Q: What does MACE-MPA-0 (machine-learned potential) give for Pd₂Pt₃Rh in P4/mmm?
A: The lowest q = 0 optical phonon frequency ν_opt (minus sign if imaginary) is 58.75 cm⁻¹.

Task: estimate the PET-OMat-S+D3(BJ) (machine-learned potential) result for HgZn6S7 in R3m.
Answer: lowest q = 0 optical phonon frequency ν_opt (minus sign if imaginary) 24.64 cm⁻¹

Q: What does MACE-MPA-0 (machine-learned potential) give for CrMo3C2N2 in P-6m2?
A: The lowest q = 0 optical phonon frequency ν_opt (minus sign if imaginary) is 95.88 cm⁻¹.

Q: What does SevenNet-l3i5 (machine-learned potential) give for WHf₄C₂N₃ in I4mm?
A: The lowest q = 0 optical phonon frequency ν_opt (minus sign if imaginary) is 41.47 cm⁻¹.